Computed values

According to DFT-r2SCAN, Ca3Rh4Sn2 (space group C2/m) has a DOS at the Fermi level of 0.61 per eV per atom. According to DFT-r2SCAN, strontium hafnium oxide (Sr2HfO4) (space group Pbam, no. 55) has a second-order elastic constant C11 of 220 GPa, a second-order elastic constant C12 of 94.4 GPa, a second-order elastic constant C13 of 57.3 GPa, a second-order elastic constant C22 of 167 GPa, a second-order elastic constant C23 of 78.7 GPa and a second-order elastic constant C33 of 256 GPa.